First-principles data

At the r2SCAN meta-GGA level, P2Ru2Th (P3221) shows a bulk modulus B0 of 183 GPa.
At the r2SCAN+rVV10 level, Mg10(CN2)9Cl2 (P-3m1) shows an interlayer sliding barrier of 0.84 meV/Å².
At the DFT (PBEsol) level, Al2BaLa9N8 (P4mm) shows an e-ph-limited resistivity at room temperature, minimised over current direction of 73.67 μΩ-cm, a resistivity anisotropy ρ_max/ρ_min of 2.93, a phonon contribution to the electrical resistivity at 77 K (Ziman formula) of 13.61 μΩ-cm, a phonon-limited TCR at room temperature of 0.378 % per K, an electron momentum relaxation time at room temperature (Drude model) of 8.0 fs and a DFT-PBEsol intraband plasma frequency of 2.55 eV.
According to HSE06+D3, SiPSe (Pnna) has a magnetic moment per atom of 0.0 μ_B/atom.